Simulation summary

Sc8Ga2Bi in C2/m, #12
functional: r²SCAN
magnitude of C_Q(Bi): 108 MHz
highest NQR transition frequency for Bi: 17.7 MHz

Ta2VB4 in Immm, #71
functional: r²SCAN
magnitude of C_Q(V): 3.78 MHz
highest NQR transition frequency for V: 0.777 MHz